At the LAK on r2SCAN geometries level, a Zn atom (bonded to 4 O; 2.46 Å from the defect) at an O vacancy holding two H (charge 0; as two H on metals; the missing O was bonded to 2 In and 1 Zn; nearest metals Zn at 1.8 Å, In at 1.9 Å, In at 2.4 Å, In at 3.1 Å and Zn at 3.6 Å) in amorphous ternary oxide containing indium and zinc in a mole ratio of 1 to 2 (remark: such values missed their lab check; a learned potential made the glass) shows a quadrupole coupling C_Q of ⁶⁷Zn of -18.8 MHz.

According to r2SCAN meta-GGA, a Zn atom (bonded to 4 O; to 5 O without the defect; 2.30 Å from the defect) at an O vacancy (charge +2; the missing O was bonded to 1 In, 1 Ga and 2 Zn; nearest metals Ga at 1.9 Å, Zn at 2.3 Å, Zn at 2.3 Å, In at 2.8 Å and Zn at 3.4 Å) in amorphous In-Ga-Zn oxide (In:Ga:Zn = 1:3:2) (remark: such values missed their lab check; a learned potential made the glass; the sign means little, as η is near 1) has a quadrupole coupling C_Q of ⁶⁷Zn of 25.7 MHz and a field-gradient asymmetry η of 0.97.

At the HSE06 on r2SCAN geometries level, a Zn atom (bonded to 4 O at 1.93 to 2.12 Å) in amorphous multicomponent oxide with In, Ga and Zn cations in a mole ratio of 5:1:6 (pristine structure from quench run 6) (remark: such values missed their lab check; a learned potential made the glass) shows a quadrupole coupling C_Q of ⁶⁷Zn of 23.2 MHz.

According to LAK on r2SCAN geometries, a Zn atom (bonded to 4 O; 3.93 Å from the defect) (the higher in coupling of 2 such) at an O vacancy holding one H (charge +1; as H on metal; the missing O was bonded to 1 Ga and 3 Zn; nearest metals Zn at 1.7 Å, Zn at 2.1 Å, Zn at 2.2 Å, Ga at 3.0 Å and Zn at 3.4 Å) in amorphous ternary oxide containing gallium and zinc in a mole ratio of 1 to 5 (remark: such values missed their lab check; a learned potential made the glass) has a quadrupole coupling C_Q of ⁶⁷Zn of 18.9 MHz.

At the LAK on r2SCAN geometries level, a Zn atom (bonded to 5 O; 3.91 Å from the defect) at an O vacancy holding one H (charge -1; as H on metal; the missing O was bonded to 2 In and 2 Zn; nearest metals Zn at 2.1 Å, In at 2.2 Å, In at 2.3 Å, Zn at 2.8 Å and Zn at 3.0 Å) in amorphous ternary oxide containing indium and zinc in a mole ratio of 1 to 3 (remark: such values missed their lab check; a learned potential made the glass; it may ionize in a larger cell; metals trap two of the electrons, and in HSE06 such forms are almost never as stable as charge +1) shows a quadrupole coupling C_Q of ⁶⁷Zn of -27.0 MHz.

At the HSE06 on r2SCAN geometries level, a Zn atom (bonded to 4 O at 1.93 to 2.00 Å) in amorphous multicomponent oxide with In, Ga and Zn cations in a mole ratio of 2:1:2 (pristine structure from quench run 6) (remark: such values missed their lab check; a learned potential made the glass) shows a quadrupole coupling C_Q of ⁶⁷Zn of 11.1 MHz.

According to LAK on r2SCAN geometries, a Zn atom (with a share of the trapped electrons; neighbours O at 1.94 and 2.06 Å; nearest metal Zn at 2.50 Å; 1.07 Å from the defect) at an O vacancy with one H 2.9 Å away (charge -1; as H on metal; the missing O was bonded to 4 Zn; the metals nearest to the vacant site are Zn at 1.1 Å, Zn at 1.6 Å, Zn at 2.2 Å, Zn at 3.2 Å and Zn at 3.3 Å) in amorphous multicomponent oxide with In, Ga and Zn cations in a mole ratio of 1:1:4 (remark: such values missed their lab check; a learned potential made the glass; metals trap two of the electrons, and in HSE06 such forms are almost never as stable as charge +1; includes a lasting rearrangement of the glass) has a quadrupole coupling C_Q of ⁶⁷Zn of 40.6 MHz and a field-gradient asymmetry η of 0.68.

According to LAK on r2SCAN geometries, a Zn atom (bonded to 4 O; to 5 O without the defect; 2.63 Å from the defect) at an O vacancy with one H 3.9 Å away (charge -1; as H on metal; the missing O was bonded to 1 In, 2 Ga and 1 Zn; the metals nearest to the vacant site are Zn at 1.5 Å, Ga at 1.8 Å, Ga at 2.1 Å, Zn at 2.6 Å and In at 3.6 Å) in amorphous In-Ga-Zn oxide (In:Ga:Zn = 2:3:1) (remark: such values missed their lab check; a learned potential made the glass; metals trap two of the electrons, and in HSE06 such forms are almost never as stable as charge +1) has a quadrupole coupling C_Q of ⁶⁷Zn of 35.5 MHz.

At the HSE06 on r2SCAN geometries level, a Zn atom (bonded to 4 O; 3.07 Å from the defect) at interstitial H (charge +1; as a hydroxyl; nearest metals Zn at 2.3 Å, Zn at 2.4 Å, Ga at 2.5 Å, Zn at 2.6 Å and Ga at 2.7 Å) in amorphous In-Ga-Zn oxide (In:Ga:Zn = 1:3:6) (remark: such values missed their lab check; a learned potential made the glass) shows a quadrupole coupling C_Q of ⁶⁷Zn of -16.3 MHz.

According to HSE06 on r2SCAN geometries, a Zn atom (bonded to 4 O; 3.94 Å from the defect) at an O vacancy holding one H (charge +1; as H on metal; the missing O was bonded to 1 In, 1 Ga and 1 Zn; nearest metals Ga at 1.7 Å, Zn at 1.8 Å, In at 2.3 Å, Zn at 3.4 Å and In at 3.5 Å) in amorphous In-Ga-Zn oxide (In:Ga:Zn = 5:1:3) (remark: such values missed their lab check; a learned potential made the glass) has a quadrupole coupling C_Q of ⁶⁷Zn of -23.4 MHz.

According to LAK on r2SCAN geometries, a Zn atom (bonded to 4 O; 3.67 Å from the defect) at an O vacancy holding one H (charge -1; as H on metal; the missing O was bonded to 3 In; nearest metals In at 1.9 Å, In at 2.2 Å, In at 2.2 Å, Zn at 3.5 Å and Zn at 3.5 Å) in amorphous multicomponent oxide with In, Ga and Zn cations in a mole ratio of 3:1:2 (remark: such values missed their lab check; a learned potential made the glass; it may ionize in a larger cell; metals trap two of the electrons, and in HSE06 such forms are almost never as stable as charge +1; includes a lasting rearrangement of the glass) has a quadrupole coupling C_Q of ⁶⁷Zn of -17.6 MHz.

At the LAK on r2SCAN geometries level, a Zn atom (bonded to 4 O; 3.21 Å from the defect) at an O vacancy holding two H (charge 0; as two H on metals; the missing O was bonded to 2 In and 2 Zn; nearest metals Zn at 2.1 Å, Zn at 2.1 Å, In at 2.2 Å, In at 2.8 Å and Zn at 3.2 Å) in amorphous In-Zn oxide (In:Zn = 1:5) (remark: such values missed their lab check; a learned potential made the glass) shows a quadrupole coupling C_Q of ⁶⁷Zn of 17.2 MHz.

According to LAK on r2SCAN geometries, a Zn atom (bonded to 4 O; to 5 O without the defect; 2.79 Å from the defect) at an O vacancy (charge +2; the missing O was bonded to 2 Ga and 1 Zn; nearest metals Ga at 2.1 Å, Zn at 2.1 Å, Ga at 2.5 Å, Zn at 2.8 Å and Ga at 3.1 Å) in amorphous Ga-Zn oxide (Ga:Zn = 2:1) (remark: such values missed their lab check; a learned potential made the glass; includes a lasting rearrangement of the glass) has a quadrupole coupling C_Q of ⁶⁷Zn of 21.8 MHz.

According to HSE06 on r2SCAN geometries, a Zn atom (bonded to 4 O; 2.23 Å from the defect) at an O vacancy (charge +2; the missing O was bonded to 2 Ga and 2 Zn; nearest metals Ga at 1.9 Å, Zn at 2.2 Å, Zn at 2.3 Å, Ga at 3.3 Å and Zn at 3.6 Å) in amorphous Ga-Zn oxide (Ga:Zn = 1:1) (remark: such values missed their lab check; a learned potential made the glass; includes a lasting rearrangement of the glass) has a quadrupole coupling C_Q of ⁶⁷Zn of 41.6 MHz.

According to r2SCAN meta-GGA, a Zn atom (bonded to 4 O; 3.74 Å from the defect) at an O vacancy (charge 0; the missing O was bonded to 2 Ga and 1 Zn; nearest metals Zn at 1.6 Å, Ga at 1.7 Å, Ga at 1.7 Å, Ga at 3.2 Å and Ga at 3.7 Å) in amorphous ternary oxide containing gallium and zinc in a mole ratio of 5 to 1 (remark: such values missed their lab check; a learned potential made the glass) has a quadrupole coupling C_Q of ⁶⁷Zn of 15.9 MHz and a field-gradient asymmetry η of 0.65.

According to HSE06 on r2SCAN geometries, a Zn atom (bonded to 5 O; 3.16 Å from the defect) at interstitial H (charge +1; as a hydroxyl; nearest metals Ga at 2.5 Å, In at 2.6 Å, In at 2.7 Å, In at 2.8 Å and In at 2.8 Å) in amorphous multicomponent oxide with In, Ga and Zn cations in a mole ratio of 3:2:1 (remark: such values missed their lab check; a learned potential made the glass; the sign means little, as η is near 1) has a quadrupole coupling C_Q of ⁶⁷Zn of -14.5 MHz.

At the LAK on r2SCAN geometries level, a Zn atom (bonded to 4 O; 3.45 Å from the defect) at an O vacancy holding one H (charge -1; as H on metal; the missing O was bonded to 3 In and 1 Zn; nearest metals Zn at 2.1 Å, In at 2.3 Å, In at 2.5 Å, In at 2.5 Å and In at 2.8 Å) in a-InGaZnO4 (low density, 5.53 g/cc) (remark: such values missed their lab check; a learned potential made the glass; it may ionize in a larger cell; metals trap two of the electrons, and in HSE06 such forms are almost never as stable as charge +1) shows a quadrupole coupling C_Q of ⁶⁷Zn of 27.9 MHz.

At the LAK on r2SCAN geometries level, a Zn atom (bonded to 6 O; 2.72 Å from the defect) at interstitial H (charge +1; as a hydroxyl; nearest metals Zn at 2.5 Å, In at 2.6 Å, Zn at 2.7 Å, Ga at 2.9 Å and Zn at 2.9 Å) in amorphous In-Ga-Zn oxide (In:Ga:Zn = 2:1:1) (remark: such values missed their lab check; a learned potential made the glass; includes a lasting rearrangement of the glass) shows a quadrupole coupling C_Q of ⁶⁷Zn of -10.6 MHz.

According to HSE06 on r2SCAN geometries, a Zn atom (bonded to 4 O; 3.96 Å from the defect) at an O vacancy (charge 0; the missing O was bonded to 1 Ga and 3 Zn; nearest metals Zn at 1.4 Å, Ga at 1.7 Å, Zn at 2.5 Å, Zn at 2.7 Å and Zn at 2.8 Å) in amorphous ternary oxide containing gallium and zinc in a mole ratio of 1 to 2 (remark: such values missed their lab check; a learned potential made the glass) has a quadrupole coupling C_Q of ⁶⁷Zn of 22.1 MHz.

According to r2SCAN meta-GGA, a Zn atom (with a share of the trapped electrons; neighbours O at 1.94, 1.97 and 2.01 Å; nearest metal In at 2.88 Å; 4.53 Å from the defect) at interstitial H (charge -1; as a hydroxyl; nearest metals Zn at 2.5 Å, In at 2.7 Å, In at 2.9 Å, In at 2.9 Å and In at 3.1 Å) in amorphous ternary oxide containing indium and zinc in a mole ratio of 5 to 1 (remark: such values missed their lab check; a learned potential made the glass; it may ionize in a larger cell; metals trap two of the electrons, and in HSE06 such forms are almost never as stable as charge +1; includes a lasting rearrangement of the glass; the sign means little, as η is near 1) has a quadrupole coupling C_Q of ⁶⁷Zn of 23.1 MHz and a field-gradient asymmetry η of 0.99.

According to LAK on r2SCAN geometries, a Zn atom (bonded to 4 O; 3.72 Å from the defect) at an O vacancy holding two H (charge +2; as one H on metal and a hydroxyl; the missing O was bonded to 1 In, 1 Ga and 1 Zn; nearest metals Zn at 1.9 Å, Ga at 2.1 Å, In at 2.9 Å, Ga at 3.3 Å and Ga at 3.3 Å) in amorphous multicomponent oxide with In, Ga and Zn cations in a mole ratio of 1:2:1 (remark: such values missed their lab check; a learned potential made the glass) has a quadrupole coupling C_Q of ⁶⁷Zn of 44.8 MHz.

According to HSE06 on r2SCAN geometries, a Zn atom (bonded to 4 O; 3.83 Å from the defect) at an O vacancy (charge 0; the missing O was bonded to 4 In; nearest metals In at 1.6 Å, In at 1.9 Å, In at 2.0 Å, In at 2.7 Å and In at 3.6 Å) in amorphous multicomponent oxide with In, Ga and Zn cations in a mole ratio of 4:1:1 (remark: such values missed their lab check; a learned potential made the glass) has a quadrupole coupling C_Q of ⁶⁷Zn of -16.1 MHz.

According to HSE06 on r2SCAN geometries, a Zn atom (bonded to 4 O; 3.73 Å from the defect) at interstitial H (charge -1; as a hydroxyl; nearest metals Ga at 2.3 Å, Ga at 2.4 Å, In at 2.8 Å, In at 2.8 Å and Zn at 2.9 Å) in amorphous In-Ga-Zn oxide (In:Ga:Zn = 1:1:2) (remark: such values missed their lab check; a learned potential made the glass; it may ionize in a larger cell; metals trap two of the electrons, and in HSE06 such forms are almost never as stable as charge +1; includes a lasting rearrangement of the glass) has a quadrupole coupling C_Q of ⁶⁷Zn of -22.3 MHz.